Calculations on the (010) surface of Ba2SrWO6 (space group C2/m) (6.0 Å film) with PET-OMAD-S (machine-learned potential) yield a surface energy of 0.81 J/m2.